Computed values

At the B3LYP-D4/C-PCM level, the first transition state in the aqueous cleavage of the Ge-O bond of Ge(OH)F2-OGe(OH)3 (a cluster model of GeO2) by acid hydrolysis with H3O⁺ (3 further explicit waters, etchant at 1 mol/L, associative path; at this point: Ge-O forms) shows a Ge(central)–O(leaving) bond length of 1.743 Å, a magnitude of the imaginary wavenumber of 47 cm^-1, a Ge···O distance for the bond being formed of 2.975 Å and a ∠(incoming group···central atom–leaving group) of 77 °.
According to RPBE//rev-vdW-DF2, CH2NH* → CHNH* + H* on the Ni/Si-terminated NiSi(010) surface (lattice parameters b < a < c) has an intrinsic activation energy of the surface step, from the adsorbed reactant of 1.08 eV and an apparent activation energy relative to the gas-phase reactant of -0.62 eV.
At the rev-vdW-DF2//r²SCAN+rVV10 level, the etch step (*Ge)2(*SiH)SiH + H2O2(g) → (*Ge)2SiH(OH) + *SiH(OH) (H2O2 breaking the Si-Si dimer bond; Ge in place of two of the site's Si neighbours) on Si(100)(2×1)-H, one H atop each dimer atom (1.18 nm² slab cell) (remark: not checked against measurements) shows an E_ads of the reactant prior to reaction (more negative = stronger binding) of -0.21 eV and a ΔE_rxn (separated reactants → product, most favourable site found) of -5.02 eV.
At the scalar-relativistic LDA level, an isolated pair of neutral Cl and Cr atoms (lowest electronic state found, relative to the separate atoms) (remark: not checked against measurements) shows a V(r = 0.5 Å) of 833.7 eV, a V(r = 0.6 Å) of 490.0 eV, a V(r = 0.7 Å) of 294.2 eV, a V(r = 0.8 Å) of 171.7 eV, a V(r = 0.9 Å) of 102.4 eV and a V(r = 1 Å) of 64.29 eV.